CCSD(T)//ωB97X-D3(BJ) run on gaseous Hf(OH), name: hydroxohafnium (remark: not checked against measurements; more diffuse functions might bind the anion more; the ion is at best metastable) finished: AEA = -0.04 eV
PBE0-D3(BJ)//ωB97X-D3(BJ) run on gaseous SnH3(NH2), name: amidotrihydridotin (remark: not checked against measurements; the ion is at best metastable) finished: AEA = -0.23 eV, vertical detachment energy of the anion = 0.96 eV
ωB97M-V//ωB97X-D3(BJ) run on gaseous HfH2(SH), name: dihydrido(sulfanyl)hafnium (remark: not checked against measurements) finished: adiabatic electron affinity including structural rearrangement of the anion = 3.39 eV
CCSD(T)//ωB97X-D3(BJ) run on gaseous ZnMe(OiPr), name: isopropoxo(methyl)zinc (remark: not checked against measurements; the ion is at best metastable) finished: AEA = -0.20 eV, vertical detachment energy of the anion = 0.93 eV
ωB97M-V//ωB97X-D3(BJ) run on gaseous Hf(NEtMe)3, name: tris(ethylmethylamido)hafnium (remark: not checked against measurements; more diffuse functions might bind the anion more) finished: AEA = 0.07 eV, vertical detachment energy of the anion = 0.17 eV
B2GP-PLYP-D3(BJ)//ωB97X-D3(BJ) run on gaseous SiH3O, name: siloxy radical finished: AEA = 3.20 eV
CCSD(T)//ωB97X-D3(BJ) run on gaseous GeH3(SMe), name: (methanethiolato)germane (remark: not checked against measurements; the ion is at best metastable) finished: AEA = -0.33 eV, vertical detachment energy of the anion = 1.22 eV
PBE0-D3(BJ)//ωB97X-D3(BJ) run on gaseous SiF3I, name: trifluoroiodosilane (remark: not checked against measurements) finished: AEA = 0.84 eV, vertical detachment energy of the anion = 2.74 eV
ωB97M-V//ωB97X-D3(BJ) run on gaseous SiH3(OCH2CF3), name: (2,2,2-trifluoroethoxy)silane (remark: not checked against measurements; the ion is at best metastable) finished: AEA = -0.70 eV, vertical detachment energy of the anion = 1.11 eV
ωB97M-V//ωB97X-D3(BJ) run on gaseous SbH2Ph, name: dihydrido(phenyl)antimony (remark: not checked against measurements; the ion is at best metastable) finished: AEA = -0.38 eV, vertical detachment energy of the anion = 0.72 eV
CCSD(T)//ωB97X-D3(BJ) run on gaseous SiEtCl, name: chloro(ethyl)silicon finished: AEA = 0.89 eV
B2GP-PLYP-D3(BJ)//ωB97X-D3(BJ) run on gaseous Ta(NMe2)4, name: tetrakis(dimethylamido)tantalum (remark: not checked against measurements; the ion is at best metastable) finished: AEA = -0.32 eV, vertical detachment energy of the anion = 0.80 eV
ωB97M-V//ωB97X-D3(BJ) run on gaseous WI, name: tungsten monoiodide (remark: not checked against measurements; includes a large, rough spin-orbit shift; a ground state's spin is unsure) finished: AEA = 1.81 eV
r2SCAN-D4//ωB97X-D3(BJ) run on gaseous Al(SH), name: (sulfanyl)aluminium (remark: not checked against measurements; more diffuse functions might bind the anion more) finished: AEA = 0.50 eV, vertical detachment energy of the anion = 0.55 eV
r2SCAN-D4//ωB97X-D3(BJ) run on gaseous AlMe(NMe2)2, name: bis(dimethylamido)(methyl)aluminium (remark: not checked against measurements; the ion is at best metastable) finished: AEA = -0.05 eV, vertical detachment energy of the anion = 0.76 eV
ωB97M-V//ωB97X-D3(BJ) run on gaseous CH3CHNH2 (remark: not checked against measurements; the ion is at best metastable) finished: AEA = -0.50 eV